Simulation summary

When NaSbO3 (brizziite, R-3) is measured, the density is 4.95 g/cm³ (calculated from X-ray cell). NaSbO3 (Cmcm) was studied in DFT (r2SCAN), where its crystallographic density Dx equals 5.44 g/cm³, its decomposition energy (negative if stable) equals 52 meV per atom and its energy of cohesion equals 4.17 eV atom⁻¹.

Pd3Tl (P63/mmc) was studied in DFT (r2SCAN), where its crystallographic density Dx equals 13.10 g/cm³, its decomposition energy (negative if stable) equals 28 meV per atom, its energy of cohesion equals 3.82 eV atom⁻¹ and its density of states at the Fermi level equals 0.46 per eV per atom.

BiFe3O6 (Pc) was studied in r2SCAN+U, where its crystallographic density Dx equals 7.01 g/cm³ and its decomposition energy (negative if stable) equals 33 meV per atom.

When BN (P63/mmc) is measured, the density is 2.18 g/cm³ (hexagonal (h-BN)) and the cohesive energy is 6.6 eV per atom (hexagonal). Within r2SCAN+rVV10, hexagonal BN is found to have a crystallographic density Dx of 2.33 g/cm³ and an energy of cohesion of 6.96 eV atom⁻¹.

Within DFT (r2SCAN), Zn3ZrO5 (Pc) (no spin) is found to have a crystallographic density Dx of 5.85 g/cm³ and an energy of cohesion of 4.99 eV atom⁻¹.

Co3ZnGa3 (Pmma) was studied in DFT (r2SCAN), where its crystallographic density Dx equals 8.28 g/cm³, its decomposition energy (negative if stable) equals 24 meV per atom, its energy of cohesion equals 3.60 eV atom⁻¹ and its density of states at the Fermi level equals 0.26 per eV per atom.

Fe3Co2Si3 (I-42d) was studied in DFT (r2SCAN), where its crystallographic density Dx equals 7.29 g/cm³, its decomposition energy (negative if stable) equals 51 meV per atom, its energy of cohesion equals 4.99 eV atom⁻¹ and its density of states at the Fermi level equals 0.32 per eV per atom.

TiGe3N5 (P3m1) was studied in DFT (r2SCAN), where its crystallographic density Dx equals 5.55 g/cm³, its decomposition energy (negative if stable) equals 74 meV per atom, its energy of cohesion equals 4.97 eV atom⁻¹ and its density of states at the Fermi level equals 0.09 per eV per atom.

Within DFT (r2SCAN), SrAgAuGe (Cmcm) is found to have a crystallographic density Dx of 8.23 g/cm³, a decomposition energy (negative if stable) of 83 meV per atom, an energy of cohesion of 3.47 eV atom⁻¹ and a density of states at the Fermi level of 0.39 per eV per atom.

Within r2SCAN+rVV10, YCr2As3 (P6_3/mmc) is found to have a crystallographic density Dx of 6.08 g/cm³, a decomposition energy (negative if stable) of 44 meV per atom, an energy of cohesion of 4.34 eV atom⁻¹ and a density of states at the Fermi level of 0.12 per eV per atom.

Within r2SCAN+rVV10, InC (P-3) is found to have a crystallographic density Dx of 5.97 g/cm³, a decomposition energy (negative if stable) of 30 meV per atom, an energy of cohesion of 5.15 eV atom⁻¹ and a density of states at the Fermi level of 0.22 per eV per atom.

Within DFT (r2SCAN), Rb2PtHg (Fm-3m) is found to have a crystallographic density Dx of 7.08 g/cm³ and an energy of cohesion of 1.93 eV atom⁻¹.

InNbO3 (P-1) was studied in DFT (r2SCAN), where its crystallographic density Dx equals 5.90 g/cm³, its decomposition energy (negative if stable) equals 25 meV per atom, its energy of cohesion equals 5.80 eV atom⁻¹ and its density of states at the Fermi level equals 0.05 per eV per atom.

Cu3MoO6 (Pa-3) was studied in DFT (r2SCAN), where its crystallographic density Dx equals 5.47 g/cm³, its decomposition energy (negative if stable) equals 23 meV per atom and its energy of cohesion equals 4.71 eV atom⁻¹.

CuZn2O3 (Pm) was studied in DFT (r2SCAN), where its crystallographic density Dx equals 5.88 g/cm³, its decomposition energy (negative if stable) equals 60 meV per atom and its energy of cohesion equals 3.85 eV atom⁻¹.

Tl2Sn2TaO5 (Cmmm) was studied in DFT (r2SCAN), where its crystallographic density Dx equals 7.17 g/cm³, its decomposition energy (negative if stable) equals 234 meV per atom, its energy of cohesion equals 4.85 eV atom⁻¹ and its density of states at the Fermi level equals 0.20 per eV per atom.

Mg2Cr5C3 (P2_1/m) was studied in DFT (r2SCAN), where its crystallographic density Dx equals 4.91 g/cm³, its decomposition energy (negative if stable) equals 64 meV per atom, its energy of cohesion equals 4.31 eV atom⁻¹ and its density of states at the Fermi level equals 0.44 per eV per atom.

FeRh3Bi12 (R-3) was studied in r2SCAN+rVV10, where its crystallographic density Dx equals 10.65 g/cm³, its decomposition energy (negative if stable) equals 73 meV per atom, its energy of cohesion equals 3.37 eV atom⁻¹ and its density of states at the Fermi level equals 0.16 per eV per atom.

Within DFT (r2SCAN), MnFe3 (Fm-3m) is found to have a crystallographic density Dx of 7.37 g/cm³, a decomposition energy (negative if stable) of 119 meV per atom, an energy of cohesion of 4.19 eV atom⁻¹ and a density of states at the Fermi level of 0.85 per eV per atom.

ZnPtO2 (Pmn2_1) was studied in DFT (r2SCAN), where its crystallographic density Dx equals 9.92 g/cm³, its decomposition energy (negative if stable) equals 51 meV per atom and its energy of cohesion equals 4.24 eV atom⁻¹.

Within r2SCAN+rVV10, YSnVS5 (Pbam) is found to have a crystallographic density Dx of 4.13 g/cm³, a decomposition energy (negative if stable) of 85 meV per atom and an energy of cohesion of 4.78 eV atom⁻¹.

Pr2PdGeRu2O12 (P312) was studied in r2SCAN+rVV10, where its crystallographic density Dx equals 6.11 g/cm³ and its decomposition energy (negative if stable) equals 4 meV per atom.

Within DFT (r2SCAN), Ba5CAs2 (I-42d) is found to have a crystallographic density Dx of 4.45 g/cm³, a decomposition energy (negative if stable) of 42 meV per atom and an energy of cohesion of 3.77 eV atom⁻¹.

Measurements on SrO (Fm-3m) find a density of 5.1 g/cm³ (rock-salt) and a cohesive energy of 240.9 kcal/mol, or 5.223 eV per atom (experimental atomization energy per formula unit). Within DFT (r2SCAN), rocksalt SrO (Fm-3m) is found to have a crystallographic density Dx of 5.01 g/cm³, a decomposition energy (negative if stable) of -830 meV per atom and an energy of cohesion of 5.29 eV atom⁻¹.